Simulation summary

Crystal & Symmetry & Method & Formation energy [eV/atom] \\
\hline
Cs2WO4 & Pnma & r2SCAN & -2.38 \\
SbBO₃ & R3c, rhombohedral & r2SCAN & -1.92 \\